Computed values

DFT-HSE06 gives Al2PdTi3(100) (space group Cmmm, orthorhombic) (d_slab = 5.7 Å) an average DOS within approximately ±0.2 eV of the Fermi level of 0.649 states/eV per atom. MVS gives Mo2N (space group Pmmn) an average DOS within approximately ±0.2 eV of the Fermi level of 0.350 states/eV per atom. DFT-r2SCAN predicts that ordered Mg0.75Zn0.25Au(110) (space group P4/mmm, tetragonal) (d_slab = 11.5 Å) (remark: doubtful) has an average DOS within approximately ±0.2 eV of the Fermi level of 0.341 states/eV per atom. DFT-r2SCAN predicts that NiMn3(100) (space group I4/mmm, tetragonal) (d_slab = 3.5 Å) (remark: doubtful) has an average DOS within approximately ±0.2 eV of the Fermi level of 0.458 states/eV per atom and an electron spin polarization in an energy window around EF of 8.74 %.